| Compound | Space group | Theory | Density of states within about 0.4 eV of the Fermi level [states/eV per atom] |
|---|---|---|---|
| Sr2Hg2CTe | P-6 | SCAN | 0.240 |